FeNiSi2 [P21], (001) surface, 13.4 Å film by DFT (LDA) (remark: doubtful) -> workfunction 4.8 eV
copper, (110)-cut slab, ca. 10 Å thick, outermost copper exchanged for iron by DFT (LDA) -> workfunction 3.8 eV
As₂CrV(0 1 0) [Pmc2₁, #26], 12.3 Å slab by DFT-PBEsol -> workfunction 3.4 eV
yttrium monoantimonide, (001)-cut slab, ca. 9 Å thick, outermost yttrium exchanged for lutetium by DFT-PBEsol -> workfunction 4.1 eV
Hf2CN [R-3m], (11-20) surface, 9.7 Å film by DFT-PBE -> workfunction 3.0 eV
monoclinic SnIn (010) [C2/m], d<sub>slab</sub> = 8.4 Å by DFT (r2SCAN) -> workfunction 4.0 eV
marcasite-type iron diphosphide (010), d<sub>slab</sub> = 16.8 Å by DFT (LDA) (remark: doubtful) -> workfunction 5.4 eV
Te [Cmmm], (100) surface, 11.3 Å film by optB88-vdW -> workfunction 5.0 eV; vs experiment: Te (P3121): work function 4.8 eV (photoelectric)